Calculated properties

HISS gives the (110) tetragonal ScRuIn surface (space group I4mm) (11.8 Å film) a calculated band-gap energy of 0.0 eV.
sX-LDA predicts that the (010) monoclinic KGeF3 surface (space group P21/m) (11.2 Å film) has a calculated band-gap energy of 5.0 eV.